DFT (r2SCAN) gives bismuth incorporated on the tungsten sublattice in scheelite-type BaWO4 (#88) (site fraction 1/4) (remark: doubtful) a substitution energy E_sub of 9.5 eV.

SevenNet-0 (machine-learned potential) gives BaLaNO (#29) (remark: doubtful: it relaxed to a cell whose proportions differ from the given one's by over 8%) a mean atomic volume of 24 Å³/atom.

DFT (r2SCAN) predicts that MnSn(10-10) surface (#191) (7.7 Å thick) has a magnetic moment of 1.7 Bohr magnetons per atom.

DFT (LDA) gives a neutral carbon-site vacancy (site 1 of 2) in Zr5C4N (#12) (30-atom simulation cell, with respect to the elemental phases) (remark: doubtful: it includes the strain energy of another functional's geometry) an E_form of 1.4 eV.

DFT (r2SCAN) predicts that a neutral selenium self-interstitial in Sc6PtSe2 (#189) (cell size N_atoms = 27) has a density of states within about 0.4 eV of the Fermi energy of 0.774 states/eV per atom.

HSE06+D3(BJ) predicts that iodine incorporated on the selenium sublattice in Sb3Se2 (#166) (site fraction 1/14) has a density of states within about 0.4 eV of the Fermi energy of 0.376 states/eV per atom.

MACE-MPA-0 (machine-learned potential) predicts that PdNiIn2 (Fm-3m) has a lowest q = 0 optical phonon frequency ν_opt (minus sign if imaginary) of 95.52 cm^-1.

DFT (PBEsol) gives zinc incorporated on the copper sublattice (4-fold site) in Cu3InO6 (#65) (site fraction 1/9) a density of states within about 0.4 eV of the Fermi energy of 0.607 states/eV per atom, a DOS spin polarization near EF of 0.00 %, a net spin magnetic moment per cell of 1.251 μB and a highest spin magnetic moment among all atomic sites of 0.174 μB.

AM05 predicts that Ga substituting for Mn in MnAl6 (Cmcm) (1 in 4) has a density of states within about 0.4 eV of the Fermi energy of 0.418 states/eV per atom.

r2SCAN+SOC predicts that a neutral N interstitial in ZrTi3V2Si6 (Pm) (24-atom cell) has a density of states within about 0.4 eV of the Fermi energy of 0.584 states/eV per atom.

DFT (PBEsol) gives Nb4AlC2As(11-20) surface (#187) (4.8 Å thick) a WF of 3.9 eV.

PET-OMat-S (machine-learned potential) gives Ni substituting for Co in Hf2CoGe2 (Cmmm) (1 in 6) a substitution energy E_sub of -0.1 eV.

DFT (LDA) predicts that a neutral hydrogen interstitial defect in CaOBr (#12) (cell size N_atoms = 24) (remark: doubtful) has a net spin magnetic moment per cell of 0.230 μB and a highest spin magnetic moment among all atomic sites of 0.013 μB.

vdW-DF gives a two-dimensional structure of MgNi3F8 (#166) (2-layer-thick film) an ionization potential of 7.4 eV.

MGGAC predicts that lead incorporated on the tantalum sublattice in LiNbO3-type LiTaO3 (site fraction 1/8) has a net spin magnetic moment per cell of 1 μB and a highest spin magnetic moment among all atomic sites of 0.136 μB.

DFT (PBEsol) predicts that MgFeBi2O6 (R3) has a density of states within about 0.4 eV of the Fermi energy of 0.335 states/eV per atom, a DOS spin polarization near EF of -98.24 % and a highest spin magnetic moment among all atomic sites of 1.544 μB.